DFT results

Task: estimate the r2SCAN meta-GGA result for V_F (q = 0) in RbAuF6 in R-3 (24 atoms per supercell, pure elements as reference) (remark: doubtful: two programs disagree under PBEsol).
Answer: ΔEf 1.95 eV

Task: estimate the HSE06 hybrid DFT result for Ag2SnTe3 (1 0 0) in Cmc2_1 (20.2 Å thin film).
Answer: theoretical energy band gap 0.96 eV
As measured, bulk Ag2SnTe3 (phase not stated) has a band gap of 0.08 eV (thermal gap, transport).

Task: estimate the PET-OMat-S (machine-learned potential) result for Al_Pt (site 1 of 3) in Zr3Pt4 in R-3 (1 out of 16).
Answer: substitution energy 1.19 eV

Task: estimate the r2SCAN meta-GGA result for PtAg2Cu3 (11-20) in R3m (8.1 Å thin film).
Answer: theoretical energy band gap 0.00 eV

Q: What does r2SCAN meta-GGA give for La_Y in Y2RuNi in P4/mmm (1 out of 16)?
A: The D(E) averaged from about 0.4 eV below to about 0.4 eV above EF is 0.450 states/eV per atom.

Task: estimate the r2SCAN meta-GGA result for v_Cs (q = 0) (site 1 of 2) in Cs2NaVF6 in R-3m (40 atoms per supercell, pure elements as reference) (remark: doubtful: the cell isn't fully relaxed).
Answer: ΔEf 2.61 eV

Task: estimate the GGA-PBEsol result for the (10-10) surface of Hf2Zr3N4 in P-3m1 (11.1 Å film).
Answer: D(E) averaged from about 0.2 eV below to about 0.2 eV above EF 0.574 states/eV per atom

Q: What does PET-MAD-S 1.6 (machine-learned potential) give for a sheet of Pt3SSe2Te3 in Cm (1 layer) (remark: doubtful: it includes the strain energy of another functional's geometry)?
A: The formation energy from the elements is -0.37 eV/atom.

Task: estimate the GGA-PBEsol result for Pt4In (0 0 1) in Imma (6.9 Å thin film).
Answer: E_vac − EF 4.78 eV

Q: What does HSE06 hybrid DFT give for Mn2Se3 in R-3?
A: The total magnetic moment per atom is 1.60 μB/atom.

Q: What does r2SCAN meta-GGA give for IrRh2 in I4_1/amd?
A: The formation energy from the elements is -0.01 eV/atom.

Task: estimate the PET-OMat-S (machine-learned potential) result for FeNi2 in P-62m.
Answer: incompressibility 189 GPa

Q: What does HISS give for Mg2GeO4 (0 1 0) in Pbam (13.5 Å thin film)?
A: The ionization potential is 8.30 eV.

Q: What does SCAN give for In2GaAs3 in I-4m2?
A: The theoretical occupied-unoccupied gap is 0.000 eV.

Q: What does GGA-PBEsol give for TiCu2 (10-10) in P6/mmm (14.5 Å thin film)?
A: The D(E) averaged from about 0.2 eV below to about 0.2 eV above EF is 0.807 states/eV per atom.

Q: What does MS1 give for Au4Ag3Sn2 (0 0 1) in C2/m (17.1 Å thin film)?
A: The E_vac − EF is 4.29 eV.